Calculated properties

Calculations on Sr2BiSbO6 in R-3 (4 GPa) with DFT-HSE06 yield a computed Eg of 3.4 eV. With TASK, we obtain for α-Ta2C in P-3m1 (+3% biaxial strain in the (11-20) plane, other dimensions held) a computed Eg of 0.0 eV. In experiments on unstrained Ta2C (P-3m1), the band gap is 0 eV (a metal, no gap). Calculations on La2MnCo3P4 in P-4m2 with DFT-r2SCAN yield a computed Eg of 0.0 eV. With DFT (LDA), we obtain for Cu4LiAl in C2/m (+2% uniaxial strain along [001], other dimensions held) a computed Eg of 0.0 eV. With HSE03, we obtain for Ti2TaC in P6_3/mmc a computed Eg of 0.0 eV. With evGW0@r²SCAN, we obtain for KLi2InF6 in R-3 a computed Eg of 10.3 eV. Calculations on BiSb3S3Te3 in Pm with r²SCAN0 yield a computed Eg of 1.0 eV. With rev-vdW-DF2, we obtain for α-HgS (1.5 GPa) a computed Eg of 1.0 eV. Experiment gives HgS (α (cinnabar, hexagonal), P3121) at ambient pressure a band gap of 2.0 eV. With DFT (LDA), we obtain for MnFe2MgN in P4/mmm a computed Eg of 0.0 eV. With DFT-HSE06, we obtain for SrO2 in C2/c (strained +1.5% in shear between [010] and [001]) a computed Eg of 5.1 eV. Calculations on ZnGeAs2 in Aem2 with HSEsol yield a computed Eg of 0.3 eV. Experimentally, ZnGeAs2 (chalcopyrite, I-42d) has a band gap of 1.15 eV (at Γ). Calculations on SnBiSe3 in R-3 ((0001) in-plane biaxial strain of -1.6%) with r²SCANh yield a computed Eg of 0.9 eV. With DSH+SOC, we obtain for LiBi4Nb3O14 in C2/c a computed Eg of 4.5 eV. Experimentally, it has a band gap of 3.0 eV. With r²SCAN+D3(BJ), we obtain for NbS2 in R3m a computed Eg of 0.0 eV. In the lab, NbS2 (2H, P63/mmc) shows a band gap of 0 eV (a metal, no gap). With DFT-r2SCAN, we obtain for GeSi2 in P-3m1 (+2.4% (0001) biaxial strain, out-of-plane dimension fixed) a computed Eg of 0.4 eV. With DD-RSH-CAM, we obtain for CIn4Cl6O in R3m (1 GPa) a computed Eg of 3.6 eV. Calculations on Pb5STe4 in R-3m with DFT-HSE06 yield a computed Eg of 1.1 eV. With DFT (LDA), we obtain for CO2-III in Cmce a computed Eg of 6.7 eV. With DFT-HSE06, we obtain for Cu3AgCd2Si2Te8 in C2 a computed Eg of 1.2 eV. Calculations on Ge2STe in R3m ((0001) in-plane biaxial strain of +1.5%) with optB86b-vdW yield a computed Eg of 0.5 eV. Calculations on FePd2Zn in I4/mmm (90° spin spiral) with DFT-HSE06 yield a computed Eg of 0.0 eV. Calculations on AlN in F-43m (strained +1.5% in shear between [110] and [001]) with DD-RSH-CAM yield a computed Eg of 5.4 eV. Experimentally, unstrained AlN (zincblende, F-43m) has a band gap of 5.34 eV. Calculations on SiO2 in I-42d (at 6 GPa) with DFT (LDA) yield a computed Eg of 6.7 eV. In experiments on SiO2 (phase not stated) at ambient pressure, the band gap is 9.0 eV (indirect). Calculations on Zr3AlC in Pm-3m (+1% biaxial strain in the (001) plane, other dimensions held) with N12 yield a computed Eg of 0.0 eV. With DFT-HSE06, we obtain for Cd5ZnS4Te2 in P3m1 a computed Eg of 0.8 eV. Calculations on HfSiO4 in F-43m (-1.2% [110] uniaxial strain) with GLLB-SC yield a computed Eg of 9.5 eV. In experiments on unstrained HfSiO4 (amorphous), the band gap is 6.0 eV. With HSE03, we obtain for TiRuRhTl in F-43m (on the lattice of TiRuRhAl) a computed Eg of 0.0 eV. Calculations on Mg5AgIn in P4/mmm with DFT (LDA) yield a computed Eg of 0.0 eV. Calculations on L11 PtCu in R-3m (+1.6% biaxial strain in the (10-10) plane, other dimensions held) with DFT-PBEsol yield a computed Eg of 0.0 eV. With PBEsol+SOC, we obtain for HfTiP in P-62m (+1% [11-20] uniaxial strain) a computed Eg of 0.0 eV. Calculations on 4H-Ge (+1% [0001] uniaxial strain) with GFN1-xTB (tight binding) yield a computed Eg of 0.0 eV. Calculations on MgSnCSe in Pmm2 with HSE06@PBE yield a computed Eg of 1.0 eV.